## tetragonal ScHf2Co2 [P4/mbm]
r²SCAN results
bulk modulus: 119 GPa

## monoclinic SrAg2SiSe2S2 [C2]
r²SCAN results
mean Bader basin volume (Ag): 21.3 Å³
mean Bader basin volume (Sr): 20.1 Å³
mean Bader basin volume (Si): 6.8 Å³
mean Bader basin volume (Se): 31.2 Å³
mean Bader basin volume (S): 28.3 Å³

## orthorhombic TiOF [Pmmn]
r2SCAN+U+rVV10 results
nearest neighbours (Ti–O): 1.96 Å
nearest neighbours (Ti–F): 2.03 Å

## tetragonal MgFeP [P4/nmm]
r²SCAN results
net moment: 0.00 μB per atom